{"compound": "4H-CSi", "space_group": "P6_3mc", "system": "Sc_Si-Be_Si associate, 4H polytype, charge 0, spin 1/2, on the quasi-cubic site of Si and the quasi-cubic site of Si, about C1 symmetry, nucleus: Si with 4 C at 1.85 to 1.90 Å, 4.01 Å from the atom with the most spin, mean of 2 alike", "method": "DD-PBE0 on HSE06 geometries", "∫(ρ↑ − ρ↓) dV over the atom's Voronoi cell [electrons]": 0.007}
{"compound": "polar orthorhombic HfO2", "space_group": "Pca2_1", "system": "Si_Hf-La_Hf associate, charge 0, spin 1/2, about C1 symmetry, nucleus: Hf with 7 O at 2.05 to 2.23 Å, 2.23 Å from the atom with the most spin", "method": "PBEsol on HSE06 geometries", "remark": "a lower, rearranged state exists; the electron may be partly the host's own", "∫(ρ↑ − ρ↓) dV over the atom's Voronoi cell [electrons]": -0.008}